Computed values

According to HSE06-D3//r2SCAN+rVV10, pyridine adsorbed on fluorinated monoclinic HfO2(-111), with 18.3 F per nm² (coverage 0.76 per nm², intact) (remark: not checked against measurements; the surface is metastable, as it has a lower form; a bond of the surface opens) has an E_ads (negative for stable adsorption) of -1.49 eV.
At the rev-vdW-DF2 level, SiHI₃* on Si-terminated NiSi₂(111) shows a change in zero-point energy upon adsorption of 0.01 eV, an adsorbate net charge from Bader charge analysis of -0.01 e, a Δφ on adsorption at 1.15 nm² per adsorbate of -0.25 eV and a highest-frequency harmonic mode of the adsorbate of 2175 1/cm.